{"formula": "C14H10HgN6S2", "sg": "C2/c", "xc": "r2SCAN", "r2SCAN-calculated gap in the absence of spin-orbit effects [eV]": 2.23}
{"formula": "Be(NO₃)₂·4H₂O", "sg": "I4̄2d, tetragonal", "xc": "r2SCAN", "r2SCAN-calculated gap in the absence of spin-orbit effects [eV]": 4.17}